DFT results

Compound  Space group  Method  Remark  ε$_∞$ (isotropic average)  Mean long-wavelength refractive index
sodium silver fluoride (NaAgF$_2$)  P2$_1$/m  DFT-PBEsol  doubtful  3.364  1.834